DFT results

hydrolysis of the Ge-Ge bond in GeH<sub>2</sub>(GeH<sub>3</sub>)-GeH<sub>3</sub> (a cluster model of germanium) in aqueous solution, neat H₂O, direct path not via an adduct, 6 added explicit H₂O by B3LYP-D4/C-PCM (remark: this method missed its lab check; rough, as its top isn't a saddle; ωB97M-V's barriers for Ge and SiGe are far above those from measured etch rates) -> Gibbs free energy increase at 25 °C between the two points that define the ωB97M-V barrier 167.9 kJ/mol
Ir(PF<sub>3</sub>)<sub>4</sub> + NH<sub>3</sub> abstraction channel of the gas-phase IrH(PF<sub>3</sub>)<sub>4</sub> + NH<sub>2</sub> reaction by ωB97X-D3(BJ) -> Hirshfeld charge q(Ir) in the first product -0.24 e, new N–H bond length in the second product 1.01 angstrom, second-product Mayer bond order for the newly created N–H bond 1.00, net charge on N in the second product from Hirshfeld population analysis -0.33 e
exchange reaction Sn(C<sub>2</sub>H<sub>5</sub>)(CH<sub>3</sub>)<sub>3</sub>(g) + Zn(C<sub>2</sub>H<sub>5</sub>)<sub>2</sub>(g) → Sn(C<sub>2</sub>H<sub>5</sub>)<sub>2</sub>(CH<sub>3</sub>)<sub>2</sub>(g) + Zn(C<sub>2</sub>H<sub>5</sub>)(CH<sub>3</sub>)(g) by ωB97X-D3(BJ) -> Δ<sub>r</sub>S(298 K, 1 bar) -3.9 J/(mol K), change in zero-point energy on reaction -0.2 kJ/mol
HfO2 (Pca21), Zr on Hf's site, charge -1, spin 1/2, about C1 symmetry by r2SCAN on HSE06 geometries (remark: the electron may be partly the host's own) -> integrated spin density summed over all Hf sites 0.26 electrons, integrated spin density summed over all O sites 0.31 electrons, integrated spin density summed over all Zr sites 0.43 electrons
second transition state for cleavage of the Si-N bond in the silicon nitride cluster model Si(NHSiH<sub>3</sub>)(OH)<sub>2</sub>-NHSiH<sub>3</sub> by aqueous H<sub>2</sub>F<sub>3</sub>⁻, 3 further explicit waters, etchant at 1 mol/L, associative path; at this point: Si-N breaks by B3LYP-D4/C-PCM -> r(Si–N_leaving) 2.860 angstrom, unsigned wavenumber of the imaginary mode 53 cm⁻¹
hydroxylated β-Ga2O3(010), with 5.8 terminal OH and 5.8 bridging OH per nm², reaction O-GaEt2* + O → O-GaEt(CH2CH2)* + OH (hydrogen abstraction by a radical; following O-H* + GaEt3 → O-GaEt2* + C2H6; the grafted Ga is bonded to one O and one OH of the surface), 1.37 nm² cell by ωB97M-V//r2SCAN+rVV10 (remark: not checked against measurements) -> ΔE<sub>rxn</sub> from the separated reactants to the separated products -0.37 eV
hexagonal GaN, complex formed by a N vacancy and Mn substituting for Ga, charge -1, spin 2, about C1 symmetry, nucleus: Mn with 3 N at 2.10 to 2.14 Å, part of the defect and with the most spin by DD-PBE0 on HSE06 geometries (remark: may be spin-contaminated) -> atomic spin population (Voronoi partitioning) 4.207 electrons
α-Al<sub>2</sub>O<sub>3</sub> (R-3c), interstitial Mo, μ<sub>tot</sub>(q = +2) = 2 μB, μ<sub>tot</sub>(q = +1) = 1 μB by HISS + one-dimensional multiphonon theory with HSE06 coupling (remark: from an extrapolated curve; other routes probably dominate; such values missed their lab check badly, and real capture can be far faster) -> direct multiphonon electron capture cross-section at 300 K, charge state +2 2.2e-22 cm²